Computed values

ωB97M-V//ωB97X-D3(BJ) predicts that the gas-phase ligand exchange via proton transfer RhCl(PF3)2 + CH3CH(CH3)OH → Rh(CH3CH(CH3)O)(PF3)2 + HCl (remark: this method missed its lab check on transition metals' reaction enthalpies) has an enthalpy of reaction at 298 K of 75.8 kJ mol⁻¹, a Δ_rG(100 °C, 1 bar) of 91.6 kJ mol⁻¹, a Δ_rG(200 °C, 1 bar) of 96.3 kJ mol⁻¹, a Δ_rG(300 °C, 1 bar) of 100.9 kJ mol⁻¹ and a Δ_rG(400 °C, 1 bar) of 105.4 kJ mol⁻¹.
HSE06 gives a near-interface As vacancy at Al2O3 on cation-terminated In0.5Ga0.5As(001) (7.9 Å into the In0.5Ga0.5As from interface 1, the upper cation-terminated (001) face of In0.5Ga0.5As against Al2O3, at a site bonded to 2 Ga + 2 In) (remark: one site in one model; one charge is only metastable; the defect moves or rebonds away from this site; not converged with the cell's size; this method missed its lab check; includes rebonding) a Franck–Condon (vertical) charge transition level, -2 → -3, above the In0.5Ga0.5As valence band edge of 1.32 eV, an E(q = -3, geometry of q = -2) − E(q = -3, relaxed geometry) of 0.34 eV, a Franck–Condon (vertical) charge transition level, -3 → -2, above the In0.5Ga0.5As valence band edge of 0.76 eV, an E(q = -2, geometry of q = -3) − E(q = -2, relaxed geometry) of 0.22 eV and a ΔQ between the relaxed geometries of charge states -2 and -3 of 8.0 amu^½ Å.
DD-PBE0 on HSE06 geometries gives a beryllium–magnesium defect pair (Be_Si–Mg_Si) in 4H-SiC (P63mc, no. 186) (4H polytype, charge 0, spin 1, on the hexagonal site of Si and the hexagonal site of Si, about C1 symmetry, nucleus: C with 4 Si at 1.88 to 1.90 Å, 2.91 Å from the atom with the most spin) (remark: may be spin-contaminated) a ¹³C Fermi contact term a of 5.27 MHz, an axial component b of the carbon-13 hyperfine tensor (A∥ = a + 2b) of 5.06 MHz and a net spin within the atom's Voronoi cell of 0.089 electrons.
DD-PBE0 on HSE06 geometries gives Tc on Si's site in zinc-blende SiGe (F-43m) (an ordered alloy, charge 0, spin 1/2, about D2d symmetry, nucleus: Si with 4 Ge at 2.40 to 2.41 Å, 3.93 Å from the atom with the most spin, mean of 8 alike) (remark: the isotropic part lacks core polarization) a Si-29 contact hyperfine constant of -2.22 MHz and a ²⁹Si anisotropic HFCC A_aniso (A∥ = A_iso + 2A_aniso) of -0.52 MHz.